At the PBE0-D3(BJ)//ωB97X-D3(BJ) level, the ligand redistribution SiF4(g) + BBr3(g) → SiBrF3(g) + BBr2F(g) (remark: not checked against measurements) shows a ΔrH(298 K) of -6.1 kJ/mol.

At the r²SCAN+rVV10 level, a surface Ga atom (bonded to H and 3 N; 0.2 Å above the adsorbate-free surface's top heavy atom) beside reacted SiH4 (split into SiH3 (on N) and H (on Ga)) on bare GaN (10-10) substrate (surface coverage 1.01 nm⁻²) (remark: other products may be lower) shows a Ga-H bond distance of 1.55 Å, a shortest Ga–N bond of 1.95 Å and a length of the longest gallium–nitrogen bond of 2.03 Å.

At the binary-encounter-Bethe (BEB) theory on G0W0 levels//ωB97X-D3(BJ) level, gaseous PtOBr2 (name: dibromooxoplatinum) (remark: not checked against measurements; a ground state's spin is unsure) shows a total electron-impact ionization cross section Q_ion(10 eV) of 0.00439 Å², a total electron-impact ionization cross section Q_ion(12 eV) of 0.652 Å², a total electron-impact ionization cross section Q_ion(15 eV) of 2.82 Å², a total electron-impact ionization cross section Q_ion(20 eV) of 6.48 Å², a total electron-impact ionization cross section Q_ion(30 eV) of 11.2 Å² and a total electron-impact ionization cross section Q_ion(50 eV) of 14.8 Å².

According to rev-vdW-DF2, an ordered monolayer of the alcohol C12H26O (R-OH → RO* + ½ H2, R = dodecyl) on bare Al(111) surface (2-molecule cell, 4.15 molecules/nm²) (remark: this kind of calculation missed its lab check; such changes were mostly too negative; a thicker slab binds a little more weakly) has a work-function modification Δϕ due to the coating of -0.84 eV.

According to r²SCAN+rVV10//rev-vdW-DF2, AlH2(hfac) adsorbed on Al/Cu-terminated η2-CuAl(001) (axes b < c < a) (hfac: hexafluoroacetylacetonate) (remark: the same calculation in rev-vdW-DF2 missed its lab check on binding energies) has a harmonic Gibbs free energy of adsorption at 10 Pa and 200 °C of -2.18 eV, a harmonic Gibbs free energy of adsorption at 10 Pa and 300 °C of -1.86 eV and a harmonic Gibbs free energy of adsorption at 10 Pa and 400 °C of -1.55 eV.

At the DD-PBE0 on HSE06 geometries level, the Vac_{Al}–Ca_{Al} pair in α-alumina (charge -3, spin 1/2, about C1 symmetry, nucleus: Ca with 6 O at 2.07 to 2.35 Å, part of the defect, 2.07 Å from the atom with the most spin) shows a calcium-43 NQCC of -4.12 MHz and a spin-up minus spin-down electron count in the atom's Voronoi cell of 0.016 electrons.

According to HSE06+D3(BJ), the (V_S + H) complex near the h-BN/monolayer-MoS2 interface (1L-MoS2 side of interface 1, defect-interface separation 1.5 Å) (remark: one site in one model) has a M_tot (spin) for charge state -2 of 1 μ_B, a shortest bond length of the H atom, to Mo, charge state -2 of 1.827 Å, a partial charge of the hydrogen atom from intrinsic atomic orbitals, charge state -2 of -0.17 e and a Hirshfeld spin population of the most spin-polarized atom, Mo, charge state -2 of 0.67 μ_B.

At the r²SCAN-D4//rev-vdW-DF2 level, solid Fe(C7H7O2)(C5H5) (C7H7O2 has SMILES COC([O-])=C1C=CC=C1) (molecular crystal, sp. gr. P21/c, Z(primitive) = 8) (remark: the same calculation in rev-vdW-DF2 missed its lab check on differences between like compounds) shows a magnitude of the static lattice energy (vibrations neglected) of 95.6 kJ/mol, a heat of sublimation at 298 K (approximated as static energy − 2RT) of 90.6 kJ/mol and a ΔE_disp (D4 part of the static sublimation energy) of 54.5 kJ/mol.

At the LAK on r²SCAN geometries level, a Zn atom (bonded to 4 O; 2.46 Å from the defect) at an O vacancy (charge 0; the missing O was bonded to 1 In and 3 Zn; nearest metals Zn at 1.5 Å, Zn at 1.5 Å, In at 2.1 Å, Zn at 2.5 Å and Zn at 3.0 Å) in amorphous ternary oxide containing indium and zinc in a mole ratio of 1 to 3 (remark: such values missed their lab check; a learned potential made the glass; it may ionize in a larger cell; the sign means little, as η is near 1) shows a zinc-67 quadrupolar coupling C_Q of -23.6 MHz.

According to HISS, Mg_{Zr} in m-zirconia (M_tot = 1 μ_B at q = -1, M_tot = 0 μ_B at q = -2) (remark: one charge is never the lowest (negative U)) has a ΔQ in the one-dimensional configuration coordinate diagram (-1/-2) of 2.61 amu^½ Å and a largest single-atom relaxation between charge states -1 and -2 of 0.19 Å.

At the r²SCAN+rVV10 level, the reaction Si-C + H2 → Si-H + H-C of one molecule with one Si-C bond in hydrogenated amorphous SiCN with 21 atomic percent hydrogen (simulated as Si46N32C26H28) (single typical site, bond length 1.96 Å, target Si coordination: 3 N and 1 C, leaving C coordination: 4 Si, angles to the bond at C: 111°, 122°, 127°) (remark: the glass is a bond-switching model; other bonds change too; this glass's gap and easiest reactions may be those of defects) shows a ZPE correction to the barrier measured from the separated reactants (free gas and empty glass) of 0.13 eV.

At the optB88-vdW on rev-vdW-DF2 geometries level, an ordered monolayer of the carboxylic acid C7HF5O2 (R-COOH → RCOO* + ½ H2, R = pentafluorophenyl) on bare Co(0001) (3.81 molecules per nm², 2 per cell) (remark: not checked against measurements) shows a reaction energy per molecule relative to the uncoated surface and gas-phase molecules (negative = favorable) of -1.80 eV.

At the level of a collision-limit estimate on PBE0-D3(BJ), the gas-phase reaction WCl2(NMe2)4 → WCl2(NMe2)3 + NMe2 (remark: not checked against measurements) shows a log10 of an upper bound on the high-pressure rate constant in s⁻¹ at 200 °C of 2.0 and a log10 of an upper bound on the high-pressure rate constant in s⁻¹ at 300 °C of 5.2.

According to LAK on r²SCAN geometries, hexagonal wurtzite-phase CdSe, space group P6₃mc (No. 186), with Br on 6.25% of the Se sites (1.1×10^21 cm^-3) (neutral dopant repeated periodically, cell clamped at the dopant-free r2SCAN+rVV10 lattice, SO coupling ignored) (remark: not checked against measurements) has a Fermi level position above the CBM (pristine host, same electron density, compensating jellium) of 1.422 eV.

According to r²SCAN with HSE06 band edges, vanadium (V, which isn't a vacancy) on In's site in InAl7N8 in Cm (an ordered alloy, with chemical potentials relative to the elements of -2.51 eV for V and 0 eV for In) (remark: not checked against measurements) has a charge-state +2 formation energy (EF at the VB maximum) of -3.54 eV, a charge-state +1 formation energy (EF at the VB maximum) of -1.80 eV, a charge-state 0 formation energy (EF at the VB maximum) of 0.80 eV, a charge-state -1 formation energy (EF at the VB maximum) of 5.60 eV and an E_form (EF at midgap) of 0.47 eV.

According to HSE06 (relaxed in HSE06), interstitial F in amorphous Ga-Zn oxide (Ga:Zn = 1:1) (mean over sites) (remark: a learned potential made the glass; not checked against measurements; a lower hop is often missed; one hop doesn't show how mobile it is) has a lowest Em for one F hop, q = -1 of 1.05 eV.